Simulation summary

tetragonal Mg4AgCu(1 0 0) surface (space group I422, tetragonal), 6.5 Å film | r2SCAN meta-GGA (remark: doubtful) | DOS within ~0.2 eV of EF: 0.408 states/eV per atom